Calculated properties

At the PET-OMat-S (machine-learned potential) level, the W-Cr compound W₃Cr₅ [No. 123] shows a bulk modulus K of 253 GPa. According to PBEsol, Br₄I₂Rb₂Te [No. 87] has a static k value of 9.0. According to r2SCAN, CuY2ScN [P4/mmm] has a density of electronic states g(E) within roughly 0.2 eV on either side of the Fermi level of 0.528 states/eV per atom, a free-carrier plasma energy averaged over all directions of 2.596 eV, an in-plane Drude plasma frequency of 2.253 eV, an intraband plasma frequency ω_p (E ∥ c) of 3.173 eV, an orientationally averaged ρλ figure of merit of 25.85 10⁻¹⁶ Ω m² and a (ρλ)_ab of 30.12 10⁻¹⁶ Ω m². According to r2SCAN, CsAuZnTe₂ (cesium gold zinc telluride) [No. 67] has a heat of formation of -0.71 eV per atom. According to PBEsol, CsMg₄P₃ (cesium magnesium phosphide) [No. 123] has an elastic tensor component C13 of 11.14 GPa, an elastic tensor component C33 of 44.48 GPa, an elastic tensor component C44 of 11.14 GPa, a ν_VRH of 0.227, a longitudinal sound velocity v_l (polycrystalline) of 4.664 km s⁻¹ and a S-wave velocity of the polycrystalline material of 2.772 km s⁻¹. According to HISS, CCsO₃ [No. 167] has a polycrystalline shear modulus in the Voigt-Reuss-Hill approximation of 3.71 GPa, an E_VRH of 10.11 GPa, an elastic tensor component C11 of 21.79 GPa, an elastic tensor component C12 of 9.85 GPa, an elastic tensor component C13 of 10.37 GPa and an elastic tensor component C33 of 12.22 GPa. According to LDA, the Ta-W compound TaW [No. 65] has a V/N of 16.1 Å³ per atom. According to r2SCAN+D3(BJ), ZnAl₂SnO₆ (zinc aluminum tin oxide) [No. 164] (+1.6% biaxial strain in the (0001) plane) has a strain energy E_s of 6.070 meV/atom and an average in-plane stress (σ_xx + σ_yy)/2 (tensile > 0) of 5.040 GPa. At the LDA level, the Ca-In-Pd compound Ca₃InPd₄ [No. 229] shows a density of electronic states g(E) within roughly 0.4 eV on either side of the Fermi level of 0.394 states/eV per atom, a maximum zone-centre vibrational frequency of the computational cell of 250.2 1/cm and a mixing energy relative to CaPd and InPd in the Pm-3m structure of -56.00 meV/atom. At the SevenNet-0 (machine-learned potential) level, the Y-Rh-In-Ga compound YRhInGa₄ [No. 123] (remark: without LO-TO splitting) shows a highest optical phonon frequency at Γ of 203 1/cm. According to LDA, TiTaMo2O6 [R3] (on the lattice of TiVMo2O6) has a density of electronic states g(E) within roughly 0.2 eV on either side of the Fermi level of 0.688 states/eV per atom. According to BEEF-vdW, the Ag-Pt-Au compound Ag₁₀PtAu [No. 69] has a V/N of 18.3 Å³ per atom.